We ran r²SCAN+rVV10 on a single Mo adatom on Mo(110) with Sn in a quarter of its top layer (remark: the added element's arrangement is assumed) and found that its shortest interatomic distance to Mo at the top of the lowest hopping barrier is 2.21 Å, its vertical distance above the clean surface's outermost atom at the saddle of the minimum-barrier hop is 1.52 Å, its Bader charge at the saddle point for the most favorable hop is 0.13 e and its Hirshfeld spin moment (absolute value) of the diffusing adatom at the top of the lowest hopping barrier is 2.18 Bohr magnetons.